Simulation summary

We ran DFT (r2SCAN) on NpLa2O6 in No. 70 and found that its net magnetic moment is 0.0 μB/atom.
We ran r²SCAN+rVV10 on Ac3KTe4 in No. 194 and found that its net magnetic moment is 0.0 μB/atom.
When Lu5Si4 in Pnma is calculated with DFT (r2SCAN), the net magnetic moment is 0.0 μB/atom.
We ran DFT (r2SCAN) on Cu2MgTiO4 in C2/m and found that its net magnetic moment is 0.0 μB/atom.